According to r2SCAN meta-GGA, V2CrB6 in P6/mmm, hexagonal has a dNN(B–B) of 1.71 Å, a closest Cr–B contact distance of 2.29 Å and a closest V–B contact distance of 2.29 Å. According to r2SCAN meta-GGA, Nb2Mn21B6 in Fm-3m, cubic has a closest Mn–B contact distance of 2.13 Å, a dNN(Mn–Mn) of 2.42 Å and a closest Nb–Mn contact distance of 2.55 Å. At the r2SCAN meta-GGA level, CuAl2AsSe2 in I-4m2 shows a closest Cu–Se contact distance of 2.41 Å, a closest Al–Se contact distance of 2.43 Å and a closest Al–As contact distance of 2.44 Å. At the r²SCAN+rVV10 level, MgTe (magnesium telluride) in P4/nmm, tetragonal shows a closest Mg–Te contact distance of 2.83 Å. At the r2SCAN meta-GGA level, BaAu(SeO3)2 in C2/c shows a closest Se–O contact distance of 1.67 Å, a closest Au–O contact distance of 2.13 Å and a closest Ba–O contact distance of 2.75 Å. At the r2SCAN meta-GGA level, LaPtGe in P-6m2, hexagonal shows a closest Pt–Ge contact distance of 2.51 Å, a closest La–Ge contact distance of 3.22 Å and a closest La–Pt contact distance of 3.24 Å. According to r2SCAN meta-GGA, Sr2LaBiO6 in C2/m, monoclinic has a closest Bi–O contact distance of 2.10 Å, a closest La–O contact distance of 2.36 Å and a closest Sr–O contact distance of 2.52 Å. At the r2SCAN meta-GGA level, SrPt3Au2 in P6/mmm, hexagonal shows a closest Pt–Au contact distance of 2.75 Å, a dNN(Pt–Pt) of 2.75 Å and a closest Sr–Au contact distance of 3.17 Å. According to r²SCAN+rVV10, C12H9ClN2S in P-1, triclinic has a closest C–H contact distance of 1.08 Å, a closest C–N contact distance of 1.31 Å, a dNN(C–C) of 1.35 Å, a closest C–S contact distance of 1.73 Å and a closest C–Cl contact distance of 1.74 Å. At the r2SCAN meta-GGA level, HfZr2 in Cmcm, orthorhombic shows a dNN(Hf–Hf) of 3.15 Å, a closest Hf–Zr contact distance of 3.16 Å and a dNN(Zr–Zr) of 3.17 Å. According to r2SCAN meta-GGA, ordered Sr0.8Ca0.2H2 in R-3m, rhombohedral has a closest Ca–H contact distance of 2.34 Å and a closest Sr–H contact distance of 2.50 Å. According to r2SCAN meta-GGA, Ni4Pd2Pt3 in C2/m, monoclinic has a closest Ni–Pd contact distance of 2.56 Å and a closest Ni–Pt contact distance of 2.59 Å. At the r2SCAN meta-GGA level, LiAg2US4 in P2/m, monoclinic shows a closest Li–S contact distance of 2.54 Å, a closest U–S contact distance of 2.55 Å and a closest Ag–S contact distance of 2.62 Å. According to r2SCAN meta-GGA, Sr2AuSi in Amm2 has a closest Au–Si contact distance of 2.51 Å, a closest Sr–Si contact distance of 3.18 Å and a closest Sr–Au contact distance of 3.19 Å. According to r²SCAN+rVV10, PtH2Br4 in P-1, triclinic has a closest H–Br contact distance of 1.67 Å and a closest Pt–Br contact distance of 2.44 Å. According to r²SCAN+U, FeCmTeO6 in P-31c, trigonal has a closest Te–O contact distance of 1.93 Å, a closest Fe–O contact distance of 2.03 Å and a dNN(Cm–O) of 2.38 Å. At the r2SCAN meta-GGA level, La2Mg2Ni15 in R-3m, rhombohedral shows a dNN(Ni–Ni) of 2.41 Å, a dNN(Mg–Mg) of 2.51 Å and a closest La–Ni contact distance of 2.99 Å. At the r²SCAN+rVV10 level, La5AgTe4 in Immm, orthorhombic shows a closest Ag–La contact distance of 3.12 Å and a closest La–Te contact distance of 3.19 Å. According to r²SCAN+rVV10, LiAg2LaCl6 in R3, rhombohedral has a closest Li–Cl contact distance of 2.54 Å, a closest Ag–Cl contact distance of 2.64 Å and a closest La–Cl contact distance of 2.77 Å. At the r²SCAN+U level, SrCa3Mn4O12 in Pm, monoclinic shows a closest Mn–O contact distance of 1.88 Å, a closest Ca–O contact distance of 2.33 Å and a closest Sr–O contact distance of 2.44 Å. At the r2SCAN meta-GGA level, CaCd2 in P63/mmc shows a dNN(Cd–Cd) of 2.94 Å and a closest Ca–Cd contact distance of 3.43 Å. At the r2SCAN meta-GGA level, LiGd2AsS2 in Immm shows a closest Li–As contact distance of 2.76 Å and a closest Gd–S contact distance of 2.77 Å. According to r2SCAN meta-GGA, K2Li2ZrS4 in C2/m, monoclinic has a closest Li–S contact distance of 2.35 Å, a closest Zr–S contact distance of 2.59 Å and a closest K–S contact distance of 3.24 Å. At the r²SCAN+rVV10 level, Ba5O4 in I4/m, tetragonal shows a closest Ba–O contact distance of 2.65 Å.